First-principles data

PBEsol on HSE06 geometries gives an O vacancy with 2 N in place of 2 O beside it (charge +6; 0.1 Å into the amorphous Al2O3 from the interface; nearest its centre are N at 0.4 Å, N at 0.9 Å and Al at 2.3 Å) in a stack of amorphous Al2O3 film on amorphous InGaZnO4 (remark: atoms' shifts narrowly missed their lab check; one small model of the interface; includes a wider rearrangement of the stack; an unsure alignment; atoms move off their sites) a defect-induced O 1s XPS binding energy shift in the initial-state approximation for the one atom of the lower-valued of 2 types located 3.1 Å from the center of the defect of 1.22 eV, an initial-state O 1s core-electron binding energy shift (ΔCEBE) induced by the defect on one atom lying 3.1 Å from its centre, the higher in value of 2 classes at that radius of 1.32 eV, an initial-state Al 2p BE with the defect minus that without it, for one atom 3.3 Å from the defect center of 0.69 eV, an initial-state In 3d BE with the defect minus that without it, for one atom 3.3 Å from the defect center of 0.74 eV, a defect-induced O 1s XPS binding energy shift in the initial-state approximation for the one atom of the lower-valued of 2 types located 3.5 Å from the center of the defect of 1.61 eV and an initial-state O 1s core-electron binding energy shift (ΔCEBE) induced by the defect on one atom lying 3.5 Å from its centre, the higher in value of 2 classes at that radius of 1.76 eV.